Relaxed structures from a DFT study of Mn on Ga's site at the As core of the perfect 60° dislocation in GaAs (F-43m)

They can include metastable forms and reference structures, such as a clean host or a free molecule. Learned potentials proposed many of the starting structures, and made any amorphous part.

The defect in the dipole's cell (As288Ga287Mn, charge -1, net moment 5 μB), relaxed in r2SCAN:
576
Lattice="18.9511 -19.7375 -0.8986 22.6495 19.7375 0.508 0 0 16.0337" pbc="T T T"
As 24.824 -0.431 -0.226
As 23.018 -3.709 0.014
Ga 18.337 -2.878 -0.001
Ga 25.322 -2.868 0.016
Ga 23.185 -6.173 0.142
As 16.102 -3.754 0.089
As 20.633 -16.862 0.209
Ga 23.013 -16.029 0.205
As 23.192 -13.562 0.235
As 25.612 -10.278 0.231
Ga 20.933 -9.454 0.222
As 20.878 -6.993 0.163
As 27.958 -6.915 0.208
Ga 16.271 -6.192 0.223
As 30.336 -3.431 0.19
Ga 16.121 -16.035 0.269
As 16.277 -13.581 0.327
Ga 25.564 -12.775 0.25
Ga 18.583 -12.742 0.265
As 18.627 -10.286 0.267
Ga 27.958 -9.437 0.271
Ga 30.3 -5.99 0.273
Ga 14.072 -9.477 0.386
As 14.015 -7.057 0.39
Ga 11.645 -3.003 0.415
As 11.141 -0.63 0.375
As 11.787 -10.286 0.512
Ga 32.873 -2.736 0.495
Ga 9.477 -6.363 0.621
As 7.163 -7.047 0.726
As 9.474 -3.983 0.746
As 40.42 -0.436 0.664
As 33.499 -0.315 0.739
Ga 35.91 0.447 0.695
As 36.459 2.87 0.839
Ga 5.158 -2.864 0.876
Ga 1.192 0.441 1.047
Ga 32.138 3.974 1.01
Ga 34.446 7.047 0.962
As 5.672 -0.453 1.069
Ga 8.072 0.335 1.059
As 8.728 2.707 1.123
As 29.903 3.114 1.145
As 32.133 6.362 1.061
As 11.316 6.008 1.249
Ga 27.561 7.079 1.242
Ga 29.815 10.285 1.165
Mn 11.269 3.394 1.311
Ga 13.619 6.929 1.325
As 13.663 9.455 1.275
As 27.523 9.498 1.258
Ga 16 10.277 1.349
Ga 25.327 13.587 1.341
Ga 25.445 3.745 1.414
As 18.403 6.15 1.408
As 25.314 6.19 1.354
Ga 20.705 6.981 1.404
As 20.667 9.443 1.377
Ga 22.97 10.281 1.352
As 23.024 12.737 1.381
As 16.065 12.766 1.355
Ga 18.423 13.56 1.397
As 25.493 16.036 1.42
As 16.253 2.835 1.465
As 23.213 2.862 1.506
Ga 18.548 3.681 1.493
As 18.619 16.024 1.459
Ga 20.992 16.865 1.466
As 14.436 -0.54 1.55
Ga 16.664 0.389 1.667
Ga 23.619 0.423 1.734
As 21.365 -0.441 1.752
As 28.274 -0.355 1.774
As 19.521 -3.717 2.026
Ga 21.795 -2.881 1.988
As 26.605 -3.654 2.065
Ga 14.931 -2.915 2.072
Ga 28.949 -2.768 2.123
Ga 30.268 0.907 2.069
Ga 19.531 -16.023 2.223
Ga 22.045 -12.738 2.24
As 22.097 -10.27 2.229
Ga 24.43 -9.457 2.224
As 17.424 -7.014 2.227
As 24.392 -6.978 2.162
Ga 19.702 -6.171 2.159
Ga 26.718 -6.134 2.188
As 17.195 -16.883 2.26
As 19.712 -13.565 2.263
Ga 15.184 -12.727 2.346
As 29.115 -10.304 2.301
Ga 17.488 -9.459 2.276
As 31.476 -6.882 2.309
As 15.202 -10.294 2.375
Ga 12.872 -6.258 2.411
As 12.751 -3.848 2.397
Ga 10.641 -9.516 2.539
Ga 33.852 -6.119 2.454
As 34.012 -3.633 2.506
As 10.616 -7.12 2.598
Ga 36.448 -2.861 2.57
As 36.966 -0.43 2.688
Ga 39.348 0.421 2.678
Ga 6.076 -6.203 2.754
Ga 8.464 -3.084 2.792
Ga 32.569 0.734 2.788
As 6.161 -3.774 2.853
Ga 35.462 3.792 2.863
As 35.541 6.214 2.944
As 2.258 -0.417 3.048
As 33.171 3.089 2.982
As 9.054 -0.719 3.073
Ga 4.636 0.435 3.079
As 5.17 2.862 3.116
Ga 7.618 3.599 3.117
Ga 30.997 7.12 3.089
As 30.966 9.52 3.147
Ga 28.76 3.908 3.167
As 7.769 6.102 3.157
As 28.718 6.315 3.228
Ga 10.157 6.903 3.206
As 12.729 2.684 3.322
As 14.876 6.115 3.347
As 24.112 9.458 3.348
Ga 12.487 10.321 3.256
Ga 26.393 10.309 3.279
As 26.426 12.744 3.328
As 26.598 2.917 3.423
Ga 14.999 3.619 3.45
As 21.882 6.161 3.413
Ga 17.195 6.962 3.397
Ga 24.159 7.009 3.362
As 17.178 9.443 3.361
Ga 19.504 10.263 3.381
As 19.569 12.73 3.399
Ga 21.898 13.564 3.395
Ga 24.427 16.889 3.442
Ga 13.181 0.257 3.466
As 19.769 2.858 3.523
Ga 22.039 3.704 3.494
As 22.092 16.022 3.461
As 17.9 -0.447 3.72
Ga 20.157 0.411 3.715
Ga 27.042 0.5 3.725
As 24.824 -0.431 3.782
As 23.018 -3.709 4.022
Ga 18.336 -2.878 4.008
Ga 25.321 -2.868 4.025
As 16.1 -3.753 4.093
As 20.63 -16.861 4.224
Ga 23.008 -16.027 4.221
As 23.192 -13.56 4.245
As 25.611 -10.279 4.239
Ga 20.933 -9.454 4.23
As 20.877 -6.993 4.171
As 27.958 -6.913 4.219
Ga 16.27 -6.191 4.23
Ga 23.184 -6.173 4.15
As 30.336 -3.432 4.199
Ga 16.121 -16.034 4.278
As 16.277 -13.58 4.336
Ga 25.565 -12.775 4.251
Ga 18.583 -12.741 4.274
As 18.627 -10.286 4.275
Ga 27.955 -9.434 4.282
Ga 30.3 -5.99 4.282
Ga 14.072 -9.476 4.394
As 14.014 -7.055 4.397
Ga 11.645 -3.009 4.421
As 11.145 -0.638 4.382
As 11.787 -10.286 4.52
Ga 32.873 -2.736 4.504
Ga 9.476 -6.364 4.629
As 7.163 -7.047 4.734
As 40.419 -0.437 4.675
As 33.499 -0.315 4.748
Ga 35.91 0.447 4.704
As 9.472 -3.984 4.752
As 36.458 2.87 4.848
Ga 5.172 -2.853 4.882
Ga 32.137 3.974 5.018
Ga 34.446 7.047 4.97
As 5.716 -0.441 5.076
Ga 8.153 0.338 5.062
Ga 1.191 0.44 5.059
As 8.833 2.748 5.126
As 32.132 6.362 5.07
As 29.902 3.114 5.153
As 11.319 5.996 5.246
Ga 27.561 7.079 5.25
Ga 29.815 10.284 5.173
Ga 11.412 3.431 5.259
Ga 13.652 6.913 5.327
As 13.657 9.442 5.282
As 27.523 9.498 5.267
Ga 25.332 13.591 5.349
Ga 25.445 3.745 5.422
As 18.406 6.152 5.415
As 25.314 6.19 5.362
Ga 20.708 6.983 5.412
As 20.669 9.445 5.385
Ga 15.998 10.269 5.356
Ga 22.972 10.283 5.36
As 23.027 12.739 5.389
As 16.062 12.76 5.363
Ga 18.421 13.557 5.406
As 25.504 16.041 5.428
As 16.279 2.833 5.486
As 23.213 2.862 5.514
Ga 18.568 3.686 5.511
As 18.617 16.022 5.468
Ga 20.992 16.864 5.476
As 14.462 -0.553 5.574
Ga 16.686 0.386 5.683
Ga 23.62 0.423 5.742
As 21.366 -0.441 5.76
As 28.274 -0.355 5.782
As 19.522 -3.717 6.033
Ga 21.796 -2.882 5.996
As 26.604 -3.654 6.074
Ga 14.939 -2.932 6.087
Ga 28.948 -2.769 6.131
Ga 30.267 0.907 6.076
Ga 19.53 -16.023 6.235
Ga 22.046 -12.736 6.249
As 22.096 -10.269 6.237
Ga 24.429 -9.458 6.233
As 17.423 -7.013 6.234
As 24.392 -6.979 6.171
Ga 19.702 -6.171 6.167
Ga 26.717 -6.134 6.198
As 17.193 -16.883 6.27
As 19.712 -13.565 6.271
As 29.12 -10.323 6.302
Ga 17.487 -9.458 6.283
As 31.475 -6.888 6.317
Ga 15.183 -12.726 6.354
As 15.202 -10.293 6.383
Ga 12.872 -6.26 6.419
As 12.752 -3.85 6.405
Ga 10.641 -9.517 6.548
Ga 33.851 -6.123 6.462
As 34.011 -3.636 6.515
As 10.615 -7.12 6.606
Ga 36.447 -2.862 6.579
As 36.965 -0.431 6.697
Ga 39.347 0.421 6.688
Ga 6.076 -6.203 6.763
Ga 8.465 -3.09 6.798
Ga 32.568 0.734 6.796
As 6.161 -3.773 6.862
Ga 35.461 3.793 6.871
As 33.17 3.089 6.99
As 35.541 6.214 6.952
As 9.055 -0.724 7.096
As 2.271 -0.416 7.053
Ga 4.655 0.436 7.078
As 5.207 2.863 7.111
Ga 7.668 3.612 7.131
Ga 30.997 7.12 7.098
Ga 28.761 3.908 7.175
As 7.766 6.107 7.166
As 28.719 6.315 7.236
Ga 10.15 6.878 7.233
As 30.966 9.52 7.155
As 12.678 2.704 7.334
Ga 12.488 10.314 7.265
Ga 26.394 10.309 7.287
As 26.427 12.744 7.336
Ga 13.155 0.238 7.446
As 26.6 2.917 7.431
Ga 14.998 3.63 7.438
As 14.88 6.119 7.362
As 21.884 6.161 7.421
Ga 17.205 6.962 7.406
Ga 24.16 7.01 7.37
As 17.178 9.443 7.37
As 24.113 9.459 7.357
Ga 19.506 10.263 7.389
As 19.57 12.73 7.407
Ga 21.899 13.565 7.403
Ga 24.433 16.89 7.448
As 19.778 2.857 7.537
Ga 22.046 3.705 7.506
As 22.096 16.023 7.469
As 17.908 -0.449 7.734
Ga 20.165 0.41 7.726
Ga 27.044 0.501 7.733
As 24.825 -0.431 7.79
As 23.019 -3.71 8.03
Ga 18.341 -2.881 8.018
Ga 25.322 -2.867 8.033
As 16.106 -3.758 8.107
As 20.645 -16.861 8.226
Ga 23.031 -16.03 8.221
As 25.611 -10.28 8.248
Ga 20.932 -9.453 8.239
As 20.877 -6.993 8.179
As 27.959 -6.923 8.224
Ga 16.272 -6.195 8.241
Ga 23.184 -6.174 8.158
As 30.335 -3.435 8.207
Ga 16.116 -16.034 8.285
As 16.276 -13.58 8.343
As 23.195 -13.561 8.252
Ga 25.564 -12.774 8.268
Ga 18.583 -12.74 8.282
As 18.626 -10.285 8.282
Ga 27.959 -9.447 8.289
Ga 30.299 -5.994 8.29
Ga 14.072 -9.477 8.403
As 14.014 -7.056 8.406
Ga 11.648 -3.017 8.432
As 11.141 -0.644 8.402
As 11.787 -10.286 8.529
Ga 32.872 -2.738 8.512
Ga 9.476 -6.365 8.638
As 7.163 -7.047 8.743
As 40.424 -0.437 8.68
Ga 35.908 0.447 8.711
As 9.472 -3.984 8.762
As 33.497 -0.316 8.756
Ga 5.172 -2.853 8.892
As 36.455 2.87 8.856
Ga 32.137 3.974 9.027
Ga 34.446 7.047 8.978
As 5.713 -0.439 9.087
Ga 8.146 0.331 9.082
Ga 1.199 0.441 9.063
As 32.132 6.362 9.078
As 8.827 2.744 9.154
As 29.902 3.114 9.162
Ga 29.815 10.285 9.182
Ga 11.369 3.445 9.292
As 11.318 5.999 9.27
Ga 13.654 6.914 9.345
Ga 27.562 7.079 9.258
As 13.657 9.441 9.293
As 27.523 9.498 9.275
Ga 25.45 3.746 9.431
As 18.406 6.151 9.426
As 25.315 6.191 9.371
Ga 20.71 6.982 9.421
As 20.668 9.444 9.394
Ga 15.999 10.268 9.366
Ga 22.972 10.282 9.369
As 23.027 12.739 9.398
As 16.062 12.759 9.371
Ga 18.421 13.556 9.414
Ga 25.332 13.591 9.357
As 25.504 16.042 9.437
As 16.261 2.832 9.486
As 23.219 2.861 9.523
Ga 18.56 3.684 9.512
As 18.618 16.021 9.475
Ga 20.994 16.864 9.483
As 14.451 -0.546 9.57
Ga 16.68 0.384 9.689
As 21.371 -0.443 9.77
As 28.274 -0.355 9.79
Ga 23.624 0.422 9.752
As 19.525 -3.719 10.043
Ga 21.799 -2.883 10.005
As 26.605 -3.654 10.08
Ga 14.936 -2.93 10.092
Ga 28.949 -2.769 10.139
Ga 30.267 0.907 10.085
Ga 19.53 -16.023 10.233
As 22.096 -10.269 10.244
Ga 24.429 -9.458 10.242
As 17.426 -7.018 10.243
As 24.392 -6.979 10.178
Ga 19.703 -6.173 10.176
Ga 26.718 -6.135 10.203
As 17.193 -16.883 10.273
As 19.712 -13.564 10.277
Ga 22.045 -12.736 10.256
As 29.12 -10.323 10.314
Ga 17.488 -9.462 10.292
As 31.475 -6.888 10.325
Ga 15.183 -12.727 10.362
As 15.202 -10.294 10.391
Ga 12.874 -6.262 10.429
As 12.752 -3.851 10.417
Ga 33.851 -6.123 10.471
As 34.011 -3.636 10.522
Ga 10.642 -9.517 10.556
As 10.616 -7.12 10.615
Ga 36.447 -2.862 10.586
As 36.965 -0.431 10.703
Ga 39.347 0.421 10.692
Ga 6.075 -6.204 10.771
Ga 8.463 -3.09 10.81
Ga 32.568 0.734 10.805
As 6.16 -3.774 10.872
Ga 35.461 3.792 10.88
As 33.17 3.09 10.999
As 35.541 6.214 10.961
As 9.048 -0.725 11.116
As 2.269 -0.416 11.061
Ga 4.652 0.437 11.091
As 5.205 2.863 11.123
Ga 30.997 7.12 11.106
Ga 7.665 3.612 11.165
Ga 28.762 3.908 11.185
As 7.766 6.107 11.181
As 28.719 6.315 11.245
As 30.966 9.52 11.163
As 12.673 2.703 11.329
Ga 10.15 6.878 11.264
Ga 12.488 10.314 11.278
Ga 26.394 10.309 11.296
As 26.426 12.744 11.345
As 26.6 2.916 11.441
Ga 14.994 3.629 11.447
As 14.879 6.118 11.377
As 21.883 6.161 11.431
Ga 17.204 6.962 11.417
Ga 24.16 7.009 11.379
As 17.178 9.442 11.38
As 24.113 9.458 11.365
Ga 19.505 10.263 11.398
As 19.57 12.729 11.416
Ga 21.899 13.565 11.412
Ga 13.155 0.234 11.454
As 19.777 2.856 11.538
Ga 22.045 3.705 11.51
As 22.095 16.023 11.477
Ga 24.432 16.89 11.456
As 17.907 -0.449 11.74
Ga 20.163 0.409 11.732
Ga 27.044 0.5 11.743
As 24.826 -0.432 11.8
As 23.019 -3.71 12.039
Ga 18.34 -2.882 12.024
Ga 25.323 -2.869 12.042
As 16.107 -3.761 12.11
As 20.629 -16.861 12.228
Ga 23.006 -16.027 12.221
Ga 20.933 -9.455 12.248
As 20.878 -6.994 12.189
As 27.958 -6.914 12.23
Ga 16.274 -6.198 12.247
Ga 23.185 -6.174 12.167
As 30.336 -3.432 12.215
Ga 16.121 -16.035 12.292
As 23.192 -13.56 12.259
Ga 25.564 -12.774 12.285
Ga 18.584 -12.742 12.29
As 18.627 -10.287 12.292
As 25.611 -10.278 12.256
Ga 27.956 -9.435 12.296
Ga 30.3 -5.99 12.298
As 16.277 -13.581 12.351
Ga 14.072 -9.478 12.411
As 14.015 -7.057 12.415
Ga 11.647 -3.017 12.444
As 11.14 -0.643 12.413
As 11.787 -10.286 12.537
Ga 32.873 -2.736 12.52
Ga 9.476 -6.366 12.647
As 40.419 -0.437 12.687
Ga 35.91 0.447 12.719
As 7.163 -7.048 12.751
As 9.471 -3.985 12.772
As 33.499 -0.315 12.764
Ga 5.17 -2.853 12.902
As 36.458 2.87 12.863
Ga 32.138 3.974 13.035
Ga 34.446 7.047 12.987
As 5.71 -0.44 13.097
Ga 8.143 0.34 13.102
Ga 1.19 0.441 13.068
As 32.132 6.362 13.087
As 8.827 2.747 13.179
As 29.903 3.114 13.172
Ga 29.815 10.284 13.19
Ga 11.409 3.429 13.33
As 11.317 5.995 13.292
Ga 27.562 7.078 13.267
As 13.656 9.442 13.303
As 27.523 9.498 13.284
Ga 25.446 3.745 13.439
As 18.405 6.151 13.436
As 25.314 6.19 13.379
Ga 13.649 6.914 13.362
Ga 20.708 6.982 13.43
As 20.668 9.445 13.402
Ga 15.998 10.269 13.376
Ga 22.972 10.282 13.377
As 23.027 12.739 13.406
As 16.062 12.76 13.38
Ga 18.421 13.556 13.423
Ga 25.331 13.591 13.366
As 25.502 16.041 13.445
As 16.272 2.834 13.488
As 23.213 2.861 13.532
Ga 18.564 3.684 13.515
As 18.617 16.021 13.483
Ga 20.991 16.864 13.49
As 14.458 -0.56 13.57
Ga 16.678 0.385 13.693
As 21.367 -0.441 13.779
As 28.275 -0.355 13.8
Ga 23.62 0.422 13.76
Ga 21.797 -2.882 14.013
As 19.523 -3.718 14.052
As 26.605 -3.654 14.09
Ga 14.939 -2.936 14.095
Ga 28.949 -2.768 14.148
Ga 30.268 0.908 14.094
Ga 19.531 -16.024 14.246
As 24.392 -6.978 14.187
Ga 19.703 -6.172 14.185
Ga 26.718 -6.135 14.212
As 17.195 -16.883 14.284
As 19.712 -13.565 14.287
Ga 22.045 -12.738 14.265
As 22.097 -10.271 14.254
As 29.115 -10.306 14.314
Ga 17.488 -9.46 14.301
Ga 24.43 -9.457 14.251
As 17.425 -7.015 14.253
As 31.476 -6.882 14.333
Ga 15.184 -12.728 14.371
As 15.202 -10.294 14.4
Ga 12.873 -6.261 14.437
As 12.753 -3.851 14.427
Ga 33.852 -6.12 14.479
As 34.012 -3.634 14.531
Ga 10.641 -9.517 14.565
As 10.616 -7.121 14.624
Ga 36.448 -2.861 14.595
As 36.965 -0.43 14.712
Ga 39.348 0.421 14.702
Ga 6.074 -6.205 14.78
Ga 8.461 -3.089 14.819
Ga 32.57 0.734 14.813
As 6.157 -3.776 14.881
Ga 35.463 3.792 14.888
As 33.171 3.089 15.007
As 35.541 6.214 14.969
As 9.037 -0.727 15.13
As 2.257 -0.417 15.067
Ga 4.634 0.436 15.092
As 5.167 2.862 15.117
Ga 30.997 7.12 15.115
Ga 7.61 3.601 15.17
Ga 28.761 3.908 15.193
As 7.769 6.103 15.188
As 30.966 9.52 15.172
As 28.718 6.315 15.254
Ga 10.157 6.901 15.289
Ga 12.486 10.321 15.286
Ga 26.393 10.308 15.304
Ga 13.149 0.263 15.427
As 12.691 2.701 15.362
As 26.599 2.917 15.449
Ga 14.977 3.619 15.434
As 14.873 6.116 15.389
As 21.882 6.161 15.439
Ga 17.194 6.961 15.426
Ga 24.159 7.009 15.387
As 17.178 9.443 15.389
As 24.112 9.457 15.374
Ga 19.504 10.263 15.406
As 19.569 12.729 15.424
As 26.425 12.743 15.353
Ga 21.897 13.564 15.42
As 19.77 2.858 15.549
Ga 22.039 3.704 15.52
As 22.092 16.022 15.485
Ga 24.427 16.889 15.463
As 17.9 -0.446 15.749
Ga 20.157 0.411 15.74
Ga 27.043 0.5 15.751
